Calculated properties

Compound & System & Theory & Remark & Bader charge of that N [e] \\
\hline
N on O's site in amorphous InGaZnO4 of low density (4.75 g/cm³) & charge 0, with N bonded to Zn at 2.03 Å, In at 2.14 Å, In at 2.18 Å & r²SCAN & a learned potential made the glass & -1.05 \\